DFT results

Task: estimate the optB88-vdW//rev-vdW-DF2 result for scission of surface-bound COOH into surface-bound CO and OH on Ru(10-15) (remark: not checked against measurements).
Answer: ΔE of reaction with adsorbates at infinite separation -1.16 eV

Task: estimate the optB88-vdW//rev-vdW-DF2 result for the decomposition of surface-bound Al(CH3)I2 to surface-bound Al(CH3)I and iodine adatom on Mo(110) (remark: this method puts whole depositions too far uphill; a bond is so stretched that an adsorbate may be little more than its pieces; a pose with a barely broken bond is lower; an adsorbate has partly split).
Answer: ΔE of reaction with adsorbates at infinite separation -0.19 eV